Simulation summary

ScCrO4 (No. 141), in the ferromagnetic phase by LDA -> total magnetic moment per atom 0.16 μ_B/atom
Y2ScNi9 (R-3m) by BEEF-vdW -> total magnetic moment per atom 0.05 μ_B/atom